Computed values

## Mg$_2$Mn$_3$O$_7$ [P$\bar{1}$]
r²SCAN+U results
elastic tensor component C$_{24}$: -18.5 GPa
elastic tensor component C$_{25}$: 4.6 GPa
elastic tensor component C$_{26}$: 13.2 GPa
elastic tensor component C$_{34}$: 0.8 GPa
elastic tensor component C$_{35}$: -7.8 GPa
elastic tensor component C$_{36}$: 17.6 GPa

## Zr$_7$In$_3$N$_2$ [Cmmm]
DFT (r2SCAN) results
elastic tensor component C$_{44}$: 49.3 GPa
elastic tensor component C$_{55}$: 75.8 GPa
elastic tensor component C$_{66}$: 30.0 GPa

## C6H8O4 [P-1]
r²SCAN+rVV10 results
elastic tensor component C$_{44}$: 14.2 GPa
elastic tensor component C$_{55}$: 5.5 GPa
elastic tensor component C$_{66}$: 7.1 GPa
elastic tensor component C$_{14}$: -2.4 GPa
elastic tensor component C$_{15}$: 0.1 GPa
elastic tensor component C$_{16}$: 2.1 GPa

## TiWCu [P4/nmm]
DFT (r2SCAN) results
elastic tensor component C$_{11}$: 321 GPa
elastic tensor component C$_{12}$: 146 GPa
elastic tensor component C$_{13}$: 127 GPa
elastic tensor component C$_{33}$: 308 GPa
elastic tensor component C$_{44}$: 81.9 GPa
elastic tensor component C$_{66}$: 106 GPa